B1 RbBr | BLYP | high-frequency dielectric constant ε∞ 2.38; vs measured: electronic permittivity 2.3 (square of refractive index)
B3 BeTe | RPBE | high-frequency dielectric constant ε∞ 7.30; vs measured: electronic permittivity 7 (zinc blende, 298 K, infrared reflection)